- wurtzite-type AlN(0001) capacitor with Al-terminated NiAl(001) electrodes at zero bias, single-domain ferroelectric 8 cation planes thick, misfit taken up by straining CsCl-type NiAl, abrupt interfaces, P directed from plane 1 toward the opposite interface: r2SCAN+rVV10 (remark: not checked against measurements; the electrode is strained by up to 6.0%) mean cation Bader charge in cation plane 1 2.39 e, mean cation Bader charge in cation plane 2 2.40 e, mean cation Bader charge in cation plane 3 2.40 e, mean cation Bader charge in cation plane 4 2.40 e, mean cation Bader charge in cation plane 5 2.40 e, mean cation Bader charge in cation plane 6 2.40 e
- amorphous In-Ga-Zn oxide (In:Ga:Zn = 2:1:1), O atom (bonded to 1 In, 1 Ga and 1 Zn at 1.83 to 2.13 Å), defect-free, quenched sample 2: DFT (r2SCAN) (remark: such values missed their lab check; a learned potential made the glass) quadrupole coupling C_Q of ¹⁷O 4.99 MHz, field-gradient asymmetry η 0.17
- Se substituting for Pd in freestanding pentagonal-structured monolayer PdSe2: hybrid DFT (HSE06) (remark: a hybrid suits the metal reservoir poorly; not checked against measurements) formation energy when neutral (from solid Se and fcc Pd) 1.88 eV, formation energy when neutral (Se-rich) 0.57 eV, formation energy when neutral (Pd-rich) 2.53 eV
- wurtzite AlN with B on 8.33% of the cation sites, with the dopants confined to every second basal plane, stress-free, Al44B4N48 cell: DFT-PBEsol static permittivity perpendicular to c (at fixed strain) 8.79, static permittivity along c (at fixed strain) 10.01
- glassy Al2SiO5, reaction Si-O + H2O → Si-OH + H-O of one molecule with one Si-O bond, at one 1.66 Å bond picked as typical, with the attacked Si bonded to 4 O, and the leaving O to 1 Si and 2 Al at angles of 106° and 116° to the bond, with the molecule beside it, before it reacts: r2SCAN+rVV10 (remark: a learned potential made the glass; other bonds change too) Bader charge of the attacked Si 3.23 e, Bader charge of the leaving O -1.67 e, Bader charge of the molecule's O -1.40 e, Bader charge of the transferred H 0.67 e
- Ga2Cl4H2 crystal, molecular solid, C2/c, 2 f.u. per primitive cell: rev-vdW-DF2 (remark: this method missed its lab check on differences between like compounds; melting and decomposition are ignored; a very soft mode may overstate the entropy and pressure; this functional's sublimation energies depend on the pseudopotentials) log10 of the vapor pressure in Pa (-25 °C) -0.7, log10 of the vapor pressure in Pa (25 °C) 2.0, log10 of the vapor pressure in Pa (75 °C) 3.9, sublimation temperature at a vapor pressure of 1 Torr 300 K
- in-plane P_S + V_S pair in a suspended 2H-MoS2 monolayer: hybrid DFT (HSE06) (remark: such values missed their lab check) transition level above valence band (-1/-2) 2.64 eV, transition level below conduction band (-1/-2) -0.42 eV, transition level relative to the vacuum level (-1/-2) -3.74 eV
- gaseous AlMe2Cl(OH2): PBE0-D3(BJ) shortest Al-C distance (centre to ligand) 1.947 Å, longest Al-C distance (centre to ligand) 1.957 Å, Al-Cl distance (centre to ligand) 2.173 Å, Al-O distance (centre to ligand) 2.018 Å, intrinsic atomic orbital charge on the central Al 1.10 e, Bader charge on the central Al 2.37 e
- AlCl3 adsorbed on hydroxylated monoclinic HfO2(-111), with 2.3 terminal OH, 2.3 bridging OH and 2.3 H2O per nm², coverage 0.76 per nm², intact: r2SCAN+rVV10 (remark: a bond of the surface opens) deformation energy of the surface 2.45 eV, deformation energy of the adsorbate 2.48 eV, interaction energy of the deformed adsorbate and surface -7.93 eV, nonlocal dispersion term of the adsorption energy -0.45 eV, zero-point energy change on adsorption 0.04 eV, highest harmonic wavenumber of the adsorbate 665 cm-1
- normal spinel MgAl2O4, N_i, at the chemical-potential limit giving the lowest formation energy, Δμ(N) = -1.03 eV (elemental reference): r2SCAN with HSE06 band edges (remark: a lower state may be missing; an unsure finite-size correction; not checked against measurements) formation energy with Fermi level at valence band top (charge +3) 1.46 eV, formation energy with Fermi level at valence band top (charge -3) 22.58 eV
- adsorbed Rh atom on the Si termination of B20 RhSi(110), lowest-energy termination, no surface reconstruction: DFT-PBEsol (remark: the same calculation in r2SCAN missed its lab check on pure metals' adatoms; a lower path may exist) migration barrier (across [001]) 1.47 eV, activation energy of diffusion, formation plus migration (across [001], stoichiometric crystal at 300 °C) 2.75 eV
- bare Mo(110) surface, reaction SiH4 → SiH3* + H* (dissociative adsorption), surface cell area 1.12 nm²: RPBE//r2SCAN+rVV10 (remark: r2SCAN+rVV10 missed its lab check on barriers) activation barrier (from the adsorbed state) 0.01 eV, transition-state energy (relative to the separated reactants) -1.81 eV, reverse barrier 0.33 eV
- gas-phase dissociative electron attachment e⁻ + PHMe → PH + CH3⁻: CCSD(T)//ωB97X-D3(BJ) (remark: not checked against measurements) thermochemical threshold energy at 0 K 2.74 eV
- Ca-doped antipolar orthorhombic Pbca HfO2 with 6.25% Ca on the cation sites and 3.12% charge-compensating O vacancies on the O sites, fully relaxed, single Hf30Ca2O62 SQS: HSE06 on r2SCAN+rVV10 geometries (remark: not checked against measurements) highest filled level relative to the polar Pca21 phase's (aligned at the anions) -0.09 eV, lowest empty level relative to the polar Pca21 phase's (aligned at the anions) 0.06 eV
- gas-phase reaction BH2I → BHI + H: a collision-limit estimate on ωB97M-V//PBE0-D3(BJ) (remark: not checked against measurements) log10 of an upper bound on the high-pressure rate constant in s⁻¹ (200 °C) -31.5, log10 of an upper bound on the high-pressure rate constant in s⁻¹ (300 °C) -23.1, log10 of an upper bound on the high-pressure rate constant in s⁻¹ (400 °C) -17.1
- amorphous In-Ga-Zn oxide (In:Ga:Zn = 1:2:1), Ga atom (bonded to 5 O; 3.72 Å from the defect) at interstitial H (charge -1; as a hydroxyl; nearest metals Ga at 2.4 Å, In at 2.5 Å, Ga at 3.0 Å, In at 3.3 Å and Ga at 3.3 Å): HSE06 on r2SCAN geometries (remark: such values missed their lab check; a learned potential made the glass; metals trap two of the electrons, and in HSE06 such forms are almost never as stable as charge +1; includes a lasting rearrangement of the glass) quadrupole coupling C_Q of ⁷¹Ga -22.6 MHz